DFT results

[HISS] rhombohedral H4MnP3NS6 (space group R3, rhombohedral): largest local spin magnetic moment μ_spin = 4.589 Bohr magnetons
[HSE03] WV3O8 (space group P2/m): magnetic moment = 0.33 Bohr magnetons per atom
[HSE06+D3] triclinic C12H12N2S2 (space group P-1, triclinic), at 3 GPa: calculated minimum direct band gap = 3.440 eV
[MACE-MPA-0 (machine-learned potential)] orthorhombic Zr8Pt4Zn3Hg (space group Immm, orthorhombic): E_f = -0.55 eV atom⁻¹